Calculated properties

* ordered Rb₀.₅K₁.₅O₃ in R3̄c: HSE06 calculated VBM–CBM gap 0.0 eV
* Ti2IrPd5 in Pbam: r²SCAN main component V_zz of the EFG tensor at Ti 0.70 ×10²¹ V/m², quadrupole asymmetry parameter for titanium 0.73, Ti quadrupolar coupling constant C_Q (absolute value) 4.19 MHz, highest-frequency Ti NQR line 0.848 MHz
* LiNpSn2Br8 in P2/m: r²SCAN+rVV10 effective mass of holes at 15° to the bc-plane normal 3.4 mₑ, hole effective mass at 15 degrees from the crystallographic c direction 9.5 mₑ
* Mo₂V₅Ti in I4/mmm: r²SCAN real permittivity ε′ at 633 nm -0.70, ε″(633 nm) 23